otherwise adsorbate-free GaP(110), reaction H* + H* → H2(g) (recombinative desorption) at two bonded surface atoms (Ga-H and P-H), A$_{cell}$ = 1.25 nm²; HSE06-D3(BJ)//r2SCAN+rVV10 (remark: its k-points omit Γ, so the gap may be too wide); E$_{LUMO}$ of the reacted slab vs. vacuum (any gas-phase product removed) -3.70 eV
Ru at the Σ3 (110) twist grain boundary in bcc Mo, substituting for Mo, 4.75 solute atoms per nm²; LAK + Landauer transport (remark: the same calculation in r2SCAN missed its lab check on pure metals' clean boundaries; may not be converged); RA_doped − RA_clean 0.012 fΩ m²; ASR (area-specific resistance) 0.804 fΩ m²; electron reflection coefficient R (mean) 47.2 %; conductance per area from the Landauer formula 0.5873 ×10¹⁵ S/m²
a-InGaZnO (In:Ga:Zn = 1:3:6), O atom (bonded to 1 Ga and 2 Zn; 3.85 Å from the defect) at an O vacancy with one H 4.2 Å away (charge -1; as H on metal; the missing O was bonded to 1 Ga and 3 Zn; the metals nearest to the vacant site are Zn at 1.4 Å, Zn at 1.4 Å, Zn at 1.6 Å, Zn at 3.4 Å and Zn at 3.4 Å); LAK on r2SCAN geometries (remark: such values missed their lab check; a learned potential made the glass; metals trap two of the electrons, and in HSE06 such forms are almost never as stable as charge +1); ¹⁷O NMR quadrupolar coupling parameter C_Q 5.20 MHz
niobium trialuminide [I4/mmm, No. 139], Be diffusion via vacancies, substitutional on the Al site, paired with V_Al; PBEsol on r2SCAN geometries (remark: not checked against measurements); binding energy of the solute–vacancy pair (positive values mean binding) -0.09 eV
a-InGaZnO (In:Ga:Zn = 3:1:2), metal atom (of those within 4 Å) whose 1s level changes most at interstitial H (charge +1); DFT (r2SCAN) (remark: such values missed their lab check; a learned potential made the glass; some sites include a lasting rearrangement of the glass); magnitude of the ⁶⁷Zn quadrupole coupling constant C_Q, averaged over 11 sites where the metal is Zn 21.9 MHz; lower end of the range of ⁶⁷Zn C_Q magnitudes across 11 sites occupied by zinc 8.0 MHz; maximum magnitude of the ⁶⁷Zn quadrupolar coupling constant C_Q over 11 sites where that atom is Zn 27.6 MHz; 1σ width of the distribution of zinc-67 quadrupolar coupling (C_Q) magnitudes over 11 Zn sites 5.7 MHz; magnitude of the ⁶⁷Zn quadrupole coupling constant C_Q (e²qQ/h), mean of 7 sites bonded to 4 O 23.7 MHz; magnitude of the ⁶⁷Zn quadrupole coupling constant C_Q (e²qQ/h), mean of 4 sites bonded to 5 O 18.7 MHz
InN(0001)-(2×2)-In_ad, clean surface, reaction B(C2H5)3(g) → B(C2H5)2* + C2H5* (dissociative adsorption; B(C2H5)2 goes to the In adatom and C2H5 to the In rest atom) at an adatom and the nearest rest atom (bare In and bare In), in-plane supercell area 1.30 nm²; HSE06-D3(BJ)//r2SCAN+rVV10 (remark: not checked against measurements; its electronic state is in doubt; the path was followed in a higher electronic state; the surface has already gained unpaired spins); binding energy before reaction (negative if bound) -0.90 eV
ScCp2Cl adsorbed on Al/Sc-terminated Al3Sc(111) precovered with 5.4 C2H5 per nm², slab cell with a surface area of 2.03 nm²; rev-vdW-DF2; maximum Sc–C bond distance in the adsorbate 2.50 Å; maximum C-C bond length within the adsorbate 1.42 Å; adsorbate Sc–Cl bond length 2.41 Å
inward diffusion of H at the Al/Ru-terminated RuAl(110) surface, the most weakly bound atom of an adsorbed layer of 10.5 H atoms/nm² (8 per cell), with the others left on the surface, from its most stable site up to 2.15 Å deep to that 2.15 to 4.3 Å deep, no tunneling; rev-vdW-DF2 + harmonic transition-state theory (remark: not checked against measurements); log₁₀[k(200 °C)/s⁻¹] 12.0; log₁₀[k(300 °C)/s⁻¹] 12.2; log₁₀[k(400 °C)/s⁻¹] 12.4